Calculated properties

r2SCAN meta-GGA run on amorphous In-Ga mixed oxide with a molar In-to-Ga ratio of 1:5, O atom (bonded to 3 Ga; 3.30 Å from the defect) at an O vacancy (charge +2; the missing O was bonded to 1 In and 2 Ga; nearest metals Ga at 2.2 Å, Ga at 2.4 Å, Ga at 2.8 Å, Ga at 2.8 Å and In at 2.9 Å) (remark: not checked against measurements; a learned potential made the glass; without the cell's charged background, about 0.2 eV higher per unit of positive charge; with the core hole its sign may differ) finished: O 1s binding energy shift in the initial-state approximation, relative to the O mean in the pristine film = -0.69 eV, initial-state chemical shift of the O 1s XPS binding energy from the same atom's defect-free value = 0.06 eV
r2SCAN+rVV10 run on stibnite Sb2S3 in Pnma, Y on Sb's site, on the 4c site with 5 S neighbours at a mean 2.70 Å finished: Y–S nearest-neighbour bond length for charge +2 = 2.70 angstrom, Y displacement from the ideal lattice site, charge state +2 = 0.89 angstrom, Y–S nearest-neighbour bond length for charge 0 = 2.77 angstrom, Y displacement from the ideal lattice site, charge state 0 = 0.45 angstrom, Y–S nearest-neighbour bond length for charge -2 = 2.77 angstrom, Y displacement from the ideal lattice site, charge state -2 = 0.42 angstrom
r2SCAN meta-GGA run on Ti2N (dititanium nitride) in No. 136, palladium diffusing interstitially (remark: not checked against measurements) finished: migration barrier Em (∥ [001]) = 0.54 eV, migration barrier in all three dimensions = 2.40 eV, dissolution energy of Pd at the rate-limiting saddle point (reference: bulk palladium) = 4.30 eV
LAK run on Lu7Pd2Te2 in No. 44, crystal structure from r2SCAN, cell edges a, c, b in order of increasing length finished: mean Fermi velocity vF = 2.78 ×10⁵ m/s
HSE06 on r2SCAN geometries run on amorphous In-Ga-Zn oxide (In:Ga:Zn = 1:3:2), Zn atom (neighbours O at 1.97, 2.00 and 2.01 Å; nearest metal Ga at 2.65 Å; 1.93 Å from the defect) at an O vacancy with one H 4.2 Å away (charge 0; as H on metal; the missing O was bonded to 2 In and 1 Ga; the metals nearest to the vacant site are Ga at 1.9 Å, Zn at 1.9 Å, Zn at 2.3 Å, In at 3.1 Å and Ga at 3.8 Å) (remark: not checked against measurements; a learned potential made the glass; the isotropic part lacks core polarization; this form is never the stable one in HSE06) finished: ⁶⁷Zn isotropic hf coupling = 226 MHz, smallest-magnitude principal component of the zinc-67 hyperfine interaction = 217 MHz, ⁶⁷Zn hyperfine coupling Ayy (intermediate-magnitude principal value) = 219 MHz, largest-magnitude principal value of the ⁶⁷Zn hyperfine tensor = 242 MHz
spin-polarized r2SCAN+rVV10 on geometries relaxed without spin run on (0001)-oriented wurtzite Al0.67Sc0.33N between shorted (111)-oriented platinum electrodes, 8 cation planes thick, ordered alloy with zigzag chains of the rarer cation, fcc Pt strained to fit the film, abrupt single-domain model, polarized from bottom to top, with one added N atom in the layer of cation plane 6 from the bottom, one per 55 Å², neutral cell (remark: not checked against measurements) finished: defect formation energy of the additional N, from N2 at 0 K, without corrections = 2.94 eV
r2SCAN + one-dimensional multiphonon theory with HSE06 coupling run on HfZrO4 in Pc, Si on Hf's site next to a vacancy of O, on the O site with 2 Hf + 1 Zr neighbours at a mean 2.11 Å, net spin 0 μB at charge +2 and 1 μB at charge +1 (remark: one charge is never the lowest (negative U); from an extrapolated curve; near or past the s-wave limit, so it only shows fast capture; such values missed their lab check badly, and real capture can be far faster) finished: direct multiphonon electron capture cross-section at room temperature, charge state +2 = 5.3e-13 cm²
HSE06 on r2SCAN geometries run on amorphous Ga-Zn oxide (Ga:Zn = 1:2), Zn atom (bonded to 4 O; 3.86 Å from the defect) at an O vacancy holding one H (charge +1; as H on metal; the missing O was bonded to 4 Zn; nearest metals Zn at 1.7 Å, Zn at 2.0 Å, Zn at 2.2 Å, Zn at 2.7 Å and Zn at 3.2 Å) (remark: such values missed their lab check; a learned potential made the glass) finished: ⁶⁷Zn quadrupolar coupling constant C_Q = 32.7 MHz
LDA on rescaled PBEsol geometries run on Rh (metallic rhodium) in No. 225, step edge parallel to [1-10] between (110) terraces, no reconstruction, monolayer-high, from the (7 7 -1) vicinal surface with 13.2 Å wide terraces (remark: the same calculation in r2SCAN+rVV10 missed its lab check; not converged with the slab's thickness or the k-mesh) finished: step energy per repeat unit along the edge = 1 meV, E_step per unit length = 0.3 meV/Å
r2SCAN-D4/SMD//B3LYP-D4 with 12 explicit outer waters run on one-electron reduction of [VOF(OH)(H2O)3]⁺ to [VOF(OH)(H2O)3] in aqueous solution (remark: the method's mean absolute error on like measurements is 0.30 V; a structure keeps a stray imaginary mode) finished: standard reduction potential vs. SHE = 0.42 V
rev-vdW-DF2//r2SCAN+rVV10 run on Ge(111)-2×2 with adatoms, otherwise clean, reaction Cl* + H* → HCl(g) (recombinative desorption) at an adatom and the nearest rest atom (Ge-Cl and Sn-H), A = 1.66 nm² per surface cell (remark: r2SCAN+rVV10 missed its lab check on barriers) finished: forward activation energy = 0.82 eV, reverse barrier from the adsorbed products = 0.29 eV
HSE06-D3//r2SCAN+rVV10 run on H2O2 adsorbed on bare β-Si3N4(0001), coverage 0.67 per nm², intact (remark: not checked against measurements; the surface is metastable, as it has a lower form; at best metastable, as a reacted form is lower in r2SCAN+rVV10) finished: E_ads (negative for stable adsorption) = -1.98 eV
r2SCAN+rVV10//rev-vdW-DF2 run on the reaction IrCp(CO)2* → Ir(CO)2* + (Cp)* on Ir(211) precovered with 7.7 O per nm², 1.82 nm² cell (remark: the same calculation in rev-vdW-DF2 missed its lab check on clean surfaces' barriers; the barrier may be too high, as the path starts above the reactants' lowest state; no saddle was found on the path; the clean surface's value is doubtful) finished: E_max(covered) − E_max(clean) along the proposed path, each referenced to the gas = 3.01 eV
PBEsol + harmonic transition-state theory on rescaled r2SCAN geometries and vibrations run on NiSi (nickel monosilicide) in No. 62, oxygen diffusing interstitially, ∥ [010] (fastest axis), P_H2O = P_H2 = 1 bar, dilute behavior assumed, formation of compound phases excluded (remark: not checked against measurements) finished: log10 permeability in atoms/(m·s) at 100 °C = -19.7, log10 permeability in atoms/(m·s) at 400 °C = -2.0, log10 permeability in atoms/(m·s) at 800 °C = 6.3
PBEsol on r2SCAN+rVV10 geometries run on a free-standing (101) film of 6 cation layers cut from tetragonal (P42/nmc) Hf0.5Zr0.5O2, indexed on a 3.6 × 3.6 × 5.2 Å cell, Hf and Zr in alternate planes, bare, doped with 2 Ga for Hf and 1 O vacancy per 45 Å² cell, dopants in the second cation layer (remark: the same calculation in r2SCAN+rVV10 missed its lab check; the doped film is only metastable; the doped film is only metastable with the dopants in the middle) finished: segregation energy of gallium relative to the middle of the film, negative if favourable = -0.291 eV per Ga
rev-vdW-DF2 run on (101) surface of α-cristobalite SiO2 with 4.9 Q³ silanols/nm², band of the symmetric Si-O stretch of O bonded to C and Si (mixed with the skeletal bend at Si bonded to C and three O; one mode per cell) at the reacting site after the step O-H* + Si(nPr)(OMe)3 → O-Si(nPr)(OMe)2* + MeOH, in-plane cell area of 1.6 nm² (remark: not checked against measurements; the product may have lower forms) finished: surface-normal component of the infrared intensity per cell = 20 km/mol
G0W0@ωB97X-D3(BJ)//ωB97X-D3(BJ) run on gaseous SiCl3(acac), name: (acetylacetonato)trichlorosilane (remark: not checked against measurements) finished: binding energy of occupied level 21 counted down from the HOMO, degenerate levels counted once = 20.6 eV, binding energy of occupied level 22 counted down from the HOMO, degenerate levels counted once = 23.8 eV, binding energy of occupied level 23 counted down from the HOMO, degenerate levels counted once = 23.9 eV, binding energy of occupied level 24 counted down from the HOMO, degenerate levels counted once = 24.7 eV, binding energy of occupied level 25 counted down from the HOMO, degenerate levels counted once = 25.1 eV, binding energy of occupied level 26 counted down from the HOMO, degenerate levels counted once = 25.4 eV
HSE06 hybrid DFT run on monoclinic HfO2 in P21/c, F on O's site next to Sr on Hf's site, charge 0, spin 1/2, on the O site with 3 Hf at a mean 2.08 Å, about C1 symmetry, nucleus: O with 2 Hf at 2.03 to 2.10 Å, 1 O at 2.09 Å and 1 Sr at 2.37 Å, with the most spin (remark: this charge is never the stable one) finished: Fermi contact hyperfine coupling a_iso of ¹⁷O = -54.6 MHz, electron–nuclear dipolar coupling constant T for ¹⁷O (A∥ = A_iso + 2T) = -91.2 MHz, nuclear quadrupole coupling constant of ¹⁷O = -9.20 MHz, asymmetry parameter η = 0.28, net spin within the atom's Voronoi cell = 0.560 electrons, l = 0 projected spin population in the atom's PAW sphere = 0.011 electrons
ωB97M-V//ωB97X-D3(BJ) run on gas-phase dissociative ionization e⁻ + CoCp(C2Me2)(CO) → CoCp(C2Me2)⁺ + CO + 2 e⁻, C2Me2: 2-butyne (remark: not checked against measurements; the double hybrid and the other functionals disagree) finished: reaction threshold energy from thermochemistry at 0 K = 7.07 eV
r2SCAN meta-GGA run on amorphous In-Ga-Zn oxide (In:Ga:Zn = 2:3:1), O atom (bonded to 1 In, 1 Ga and 1 Zn; 2.79 Å from the defect) at an O vacancy holding two H (charge 0; as two H on metals; the missing O was bonded to 1 In and 2 Ga; nearest metals Ga at 2.0 Å, In at 2.1 Å, Ga at 2.5 Å, In at 3.0 Å and Ga at 3.4 Å) (remark: not checked against measurements; a learned potential made the glass; with the core hole its sign may differ) finished: O 1s binding energy shift in the initial-state approximation, relative to the O mean in the pristine film = -0.19 eV, initial-state chemical shift of the O 1s XPS binding energy from the same atom's defect-free value = -0.04 eV
harmonic transition-state theory on RPBE//rev-vdW-DF2 run on reaction HI* → H* + I* on Ru(0001) precovered with 1.9 chd per nm², 1.59 nm² cell, chd: 1,3-cyclohexadiene (remark: the saddle is mainly another motion than the bond's breaking) finished: 300 °C reverse rate constant per site at unit coverages, log10(k/s⁻¹) = -6.7
r2SCAN on HSE06 geometries run on zircon-type ZrSiO4, phosphorus–aluminum defect pair (P_Si–Al_Si), +1 charge state, S = 1/2, symmetry close to Cs finished: N↑ − N↓ summed over all Al atoms = -0.01 electrons, N↑ − N↓ summed over all O atoms = 1.04 electrons, N↑ − N↓ summed over all P atoms = 0.00 electrons, N↑ − N↓ summed over all Si atoms = 0.00 electrons, N↑ − N↓ summed over all Zr atoms = -0.03 electrons
r2SCAN+rVV10 with HSE06 band edges run on 2H-molybdenum(IV) telluride, palladium in an interstitial position (remark: a lower state may be missing; a further charge may be stable) finished: only stable charge state q = 0.00 e
r2SCAN+rVV10 run on Zn2SiO4 (amorphous), reaction Si-O + H2 → Si-H + H-O of one molecule with one Si-O bond, single typical site, bond length 1.61 Å, target Si coordination: 4 O, leaving O coordination: 1 Si and 2 Zn, angles to the bond at O: 118°, 148° (remark: a learned potential made the glass) finished: ZPE correction to the energy of the unreacted molecule next to the bond (relative to the free gas and bare glass) = 0.10 eV
r2SCAN on r2SCAN+rVV10 geometries run on adsorbate-free Mo(110), C atom (bonded to O and 3 C; C-O 1.44 Å, C-C 1.53 Å; one of 3 alike) of intact adsorbed Hf(OtBu)4, coverage 0.65 × 10¹⁴ cm⁻² finished: ground-state q_Bader(C) = 0.56 e, Bader charge of C with the core hole (hole charge included) = -0.52 e, screening electrons gained by the adsorbate with the core hole (Bader count, which overstates charge transfer) = 0.57, difference between the highest and lowest initial-state C 1s shifts of like atoms = 0.16 eV
r2SCAN meta-GGA run on H-containing Si vacancy near the interface of HfSiO4 on (001) Si, interface 1 (HfSiO4 on the upper Si(001) face), 3.1 Å into the Si (remark: one site in one model; includes a wider rearrangement of the stack; the defect moves or rebonds away from this site; not checked against measurements) finished: binding energy with respect to the hydrogen interstitial 7.9 Å deep in the silicon (positive when bound) for a Fermi level in the middle of the silicon band gap = 1.12 eV, E_bind w.r.t. interstitial H lying 7.9 Å into the Si (εF = E_CBM of Si, positive if exothermic) = 1.27 eV
r2SCAN+rVV10//rev-vdW-DF2 run on decomposition of chemisorbed or physisorbed SiHN(CH3)2 to surface-bound SiN(CH3)2 and H on Si/Ti-terminated Ti5Si3(0001) (remark: not checked against measurements; run without spin, with rev-vdW-DF2's change with spin added; the program warned about an electronic state) finished: reaction energy E_rxn, non-interacting separate adsorbates = -0.64 eV
r2SCAN meta-GGA run on NbAl3 (niobium trialuminide) in No. 139, substitutional iron on the aluminum site, lowest-energy inequivalent site, rich limits bounded by the elemental phases or spontaneous vacancy formation, competing compounds not considered (remark: not checked against measurements) finished: solution energy of Fe under Nb-rich conditions, relative to bulk Fe = 0.52 eV, solution energy of Fe under Al-rich conditions, relative to bulk Fe = 1.16 eV
TASK run on Ga vacancy near the interface of an Al2SiO5 layer on a GaN(0001) substrate, GaN side of interface 2, the N-face (000-1) of GaN facing Al2SiO5, 4.1 Å in, 4 N neighbours (remark: one site in one model; the same calculation in HSE06 missed its lab check) finished: Et − Ev (0/-1), GaN = 0.99 eV, Et − Ev (-1/-2), GaN = 1.38 eV
HSE06 ΔSCF on r2SCAN+rVV10 geometries run on amorphous InGaZnO4 surface with OH at an areal density of 6.9 nm⁻², Ti atom (in C6H14O2Ti; bonded to 2 O, and to 2 O of the surface) of the adsorbed product of the step O-H* + O-Ti(OiPr)3* → (O)2Ti(OiPr)2* + iPrOH (earlier: Ti(OiPr)4 binds at O-H and loses OiPr as iPrOH), coverage 0.86 × 10¹⁴ cm⁻² (remark: its lab check passed, but had no case like this; one small patch, and a learned potential made the glass; the surface is metastable, as it has a lower form; its calibration, in a metal, may not carry over; the product may have lower forms; less sure for a transition metal in a compound) finished: BE(Ti 2p3/2) relative to E_vac of the surface prior to adsorption (single-line experimental calibration) = 461.96 eV
HSE06 hybrid DFT run on C (carbon) in No. 227, carbon–boron defect pair (C_i–B_C), most stable configuration of each charge state finished: algebraically smallest eigenvalue of Pij, the elastic dipole tensor, in the 0 charge state (positive if the crystal expands) = 13.9 eV, second-largest principal component of the elastic dipole tensor for charge state 0 (positive if the defect expands the lattice) = 21.7 eV, maximum eigenvalue of the elastic dipole tensor Pij for q = 0 (positive = expansive) = 63.6 eV
HSE06 hybrid DFT run on monoclinic ZrO2 in P21/c, Rh on Zr's site, charge 0, spin 1/2, about C1 symmetry, nucleus: O with 1 Rh at 1.96 Å and 2 Zr at 2.07 to 2.10 Å, 1.96 Å from the atom with the most spin finished: ¹⁷O A-tensor eigenvalue of smallest magnitude = -1.66 MHz, oxygen-17 hyperfine interaction tensor eigenvalue with the middle absolute value = -2.38 MHz, ¹⁷O principal hyperfine coupling constant (largest in magnitude) = 4.46 MHz, core spin-polarisation contribution to A_iso(¹⁷O) = -2.54 MHz